With HSE06+D3, we obtain for boron trichloride (P6₃/m, no. 176) (at 1 GPa) a calculated band-gap energy of 6.00 eV. Calculations on Pb3 S4 Sn1 (Amm2, no. 38) (ε_biax = -0.8% in the (001) plane) with optB86b-vdW yield a calculated band-gap energy of 0.69 eV. With HSE, we obtain for Ba2 O6 Pt1 Ti1 (Fm-3m, no. 225) a calculated band-gap energy of 2.48 eV. Calculations on Hg2 Pb2 S5 Zn1 (I-4m2, no. 119) (with the lattice vectors of Cd₂Hg₂ZnS₅) with PBE0 yield a calculated band-gap energy of 1.88 eV. With GW (G0W0 from r2SCAN), we obtain for ScInAl2N4 (C2/m) a calculated band-gap energy of 3.34 eV. Calculations on C1 S3 Y4 (I4/mmm, no. 139) with N12 yield a calculated band-gap energy of 0.00 eV. Calculations on β-selenium dioxide (Pmc2₁, no. 26) (under biaxial strain of +1.6% in the (001) plane, other dimensions fixed) with LDA yield a calculated band-gap energy of 3.36 eV. With HSE, we obtain for Br1 F2 Na1 (P6₃/mmc, no. 194) (under uniaxial strain of -1% in the [0001] direction) a calculated band-gap energy of 3.24 eV. In experiments on unstrained MgGeP2 (sphalerite, F-43m), the band gap is 2.0 eV. With HSE, we obtain for magnesium germanium phosphide (P-4m2, no. 115) (under uniaxial strain of -0.5% in the [100] direction) a calculated band-gap energy of 1.04 eV. Calculations on HfZrCB (P4/mmm) with HSE yield a calculated band-gap energy of 0.00 eV. With HSE, we obtain for Hg1 Se4 Si1 Tl2 (I-42m, no. 121) (at 1 GPa) a calculated band-gap energy of 1.36 eV. Calculations on Ba1 Cu1 Ga1 Pd1 (R3m, no. 160) (ε_biax = +3% in the (0001) plane) with HSE yield a calculated band-gap energy of 0.00 eV.